{"compound": "NiVO4", "space_group": "C2/c", "method": "BLYP", "remark": "doubtful: it includes the strain energy of another functional's geometry", "E_f [eV atom⁻¹]": -1.77}
{"compound": "tetragonal Fe5Co4Ni", "space_group": "P4/m", "method": "r2SCAN+rVV10", "remark": "doubtful: it includes the strain energy of another functional's geometry", "E_f [eV atom⁻¹]": -0.17}
{"compound": "WPtAu", "space_group": "P4/nmm", "method": "vdW-DF3-opt2", "remark": "doubtful: it includes the strain energy of another functional's geometry", "E_f [eV atom⁻¹]": -0.13}
{"compound": "monoclinic Au5Cu2", "space_group": "C2/c", "method": "DFT-r2SCAN", "E_f [eV atom⁻¹]": -0.01}